Calculated properties

Np2Pt2In (space group P4/mbm, No. 127) by PBEsol+SOC (remark: not the ground state) -> magnetic moment 1.24 μB per atom
Mo2FeB2 (space group P4/mbm, No. 127), biaxially strained by +2.4% in the (110) plane, cell otherwise fixed by r2SCAN -> magnetic moment 0.50 μB per atom